First-principles data

formula; system; theory; remark; result
amorphous Si3N4 with 4.3 NH2 and 4.3 NH per 100 Å² of surface; "reaction [C2H3O2]* + Ru(C6H6)(chd) → [C2H3O2]Ru(C6H6)* + chd (Ru(C6H6)(chd) = (benzene)(1,3-cyclohexadiene)ruthenium) at a full inhibitor layer of acetic acid (bound by AcOH + NH2* → C2H3O2* + NH3; 4.3 per nm²), 1.16 nm² cell"; optB88-vdW//r2SCAN+rVV10; "not checked against measurements; its edge-sharing tetrahedra may be unusually reactive; one patch of a glass that a learned potential made; the slab has a lower form"; reaction energy from the separated reactants to the separated products 1.28 eV
Ir(111) with a quarter monolayer of O adsorbed at fcc hollows in a (2×2) pattern; "C atom (bonded to 3 H and Si; one of 3 alike) of intact adsorbed SiHMe3, coverage 0.98 per nm²"; r2SCAN+rVV10; at best metastable, as a reacted form is lower; "shortest C-H bond distance 1.09 angstrom; d_max(C–H) 1.10 angstrom; d(C–Si) 1.85 angstrom; height relative to the topmost heavy atom of the surface before adsorption 2.3 angstrom"
InGaZnO4 (amorphous); "O atom (bonded to 1 In, 1 Ga and 1 Zn; 3.03 Å from the defect) at an O vacancy (charge 0; the missing O was bonded to 2 In and 1 Zn; nearest metals In at 1.7 Å, In at 2.0 Å, Zn at 2.6 Å, Ga at 3.4 Å and Ga at 3.7 Å)"; HSE06 on r2SCAN geometries; "such values missed their lab check; a learned potential made the glass"; ¹⁷O quadrupole coupling constant (C_Q) 5.33 MHz
amorphous SiO2 surface at a coverage of 4.1 OH per nm²; "surface O atom (bonded to Si, and to Hf of the adsorbate; 0.4 Å below the adsorbate-free surface's top heavy atom; one of 2 alike) beside the adsorbed product of the step (O)2Hf(NEtMe)2* + H2O → (O)2Hf(NEtMe)(OH)* + HNEtMe (earlier: Hf(NEtMe)4 binds at O-H and loses NEtMe as HNEtMe, then the grafted group loses NEtMe as HNEtMe to another O-H), coverage 0.69 per nm²"; r2SCAN+rVV10; "one small patch, and a learned potential made the glass; the surface is metastable, as it has a lower form; the product may have lower forms"; "d(O–Si) 1.60 angstrom; substrate–adsorbate bond distance d(O–Hf) 2.00 angstrom"